PET-MAD-S 1.6 (machine-learned potential) predicts that Ga<sub>2</sub>CuHf (Cmcm) has an incompressibility of 122 GPa.
DFT (PBEsol) predicts that Ti2N2O (Cmc21) has an incompressibility of 104 GPa.
PET-OMat-S (machine-learned potential) gives Pd<sub>3</sub>Ir (Pm-3m) an incompressibility of 191 GPa.
DFT (PBEsol) predicts that Ga<sub>5</sub>PAs<sub>2</sub>Sb<sub>2</sub> (I-4m2) has an incompressibility of 63 GPa.
PET-OMAD-S+D3(BJ) (machine-learned potential) gives La5Sc3Sb8 (R-3m) an incompressibility of 59 GPa.
PET-OMAD-S (machine-learned potential) predicts that Cd<sub>2</sub>Mg<sub>2</sub>S<sub>3</sub>Se (R3m) has an incompressibility of 55 GPa.
SevenNet-0 (machine-learned potential) predicts that Al<sub>4</sub>Rh<sub>4</sub>Ir<sub>4</sub>CdSc<sub>3</sub> (P-43m) has an incompressibility of 179 GPa.
DFT (PBEsol) gives Y<sub>2</sub>Ca<sub>6</sub>O (Fm-3m) an incompressibility of 26 GPa.
rVV10 predicts that NaLiV2S4 (P-3m1) has an incompressibility of 78 GPa.
DFT (PBEsol) gives Co<sub>3</sub>SrO<sub>4</sub> (Cmmm) an incompressibility of 93 GPa.
DFT (r2SCAN) predicts that ZnCuRuSr (R3m) has an incompressibility of 69 GPa.
DFT (PBEsol) gives RuCu<sub>3</sub>Ti<sub>2</sub> (Cmmm) an incompressibility of 169 GPa.
DFT (r2SCAN) gives NiIr<sub>2</sub>Mo<sub>3</sub> (P-6m2) an incompressibility of 295 GPa.
PET-OMat-S (machine-learned potential) gives V<sub>2</sub>MgO<sub>4</sub> (Fd-3m) (with the lattice vectors of MgCo<sub>2</sub>O<sub>4</sub>) an incompressibility of 278 GPa.
PET-OMat-S (machine-learned potential) gives NbMoRuNi (F-43m) an incompressibility of 211 GPa.
DFT (LDA) gives BiAgSrBa (F-43m) an incompressibility of 38 GPa.